- Sr2La2O5 (P-3m1): r2SCAN meta-GGA mass density 5.70 g/cm^3, energy above the convex hull of competing phases 100 meV/atom, cohesive energy of the solid 6.12 eV per atom